Simulation summary

Compound & Space group & Case & Method & Remark & B0 [GPa] \\
\hline
triclinic CrPtF6 & P-1 & lattice parameters set to CuPtF6 values & SevenNet-0 (machine-learned potential) & doubtful & 38 \\